Computed values

PBEsol predicts that the band of the O-H stretch of weakly hydrogen-bonded OH bonded to In and Si (one mode per cell) at the reacting site before the step In-O-H* + HfCl4 → In-O-HfCl3* + HCl (earlier: InMe3 binds at O-H and loses Me as CH4, then H2O replaces the grafted group's Me with OH, releasing CH4 (twice)) on α-cristobalite SiO2(101) with 4.9 single silanols per nm² (1.6 nm² cell) (remark: not checked against measurements; rough, from few k-points) has a per-cell infrared absorption intensity summed over x and y in the surface plane of 910 km/mol.